Calculated properties

| formula | system | method | remark | momentum-transfer cross section (at 100 eV) [Å²] | momentum-transfer cross section (at 300 eV) [Å²] | momentum-transfer cross section (at 1000 eV) [Å²] | momentum-transfer cross section (at 3000 eV) [Å²] |
|---|---|---|---|---|---|---|---|
| two-atom system of uncharged C and Ni in free space | CM-frame energies, classical scattering off the repulsive wall of the lowest electronic state found | scalar-relativistic PBE0 | not checked against measurements | 1.77 | 1.05 | 0.506 | 0.209 |